Calculated properties

TASK on r2SCAN geometries predicts that C2/m β-Ga2O3 with 1.11% S substitution on the O sublattice (6.3×10²⁰ dopants/cm³) (periodic neutral dopants, site beside 3 Ga (1 of them tetrahedral), r2SCAN lattice of the undoped material, SOC not included) (remark: not checked against measurements) has a calculated mean energy of the S p level in the gap (above the valence band edge) of 0.39 eV, a calculated bottom of the S p level in the gap (above the valence band edge) of 0.25 eV, a calculated top of the S p level in the gap (above the valence band edge) of 0.52 eV, a filling of the S p level in the gap of 100 % and a share on S of the S p level in the gap of 31 %.